{"compound": "B diffusion along the coincidence interface of Mo(001) with TiN(001)", "system": "matched at 8:9 surface cells, rotated by 45°, TiN strained by -0.7% and -0.7%", "method": "r²SCAN", "remark": "this method missed its lab check; an idealized interface", "energy of substitutional B relative to the lowest-energy B configuration there [eV]": 0.00, "energy of interstitial B above the most favourable B configuration there [eV]": 0.15}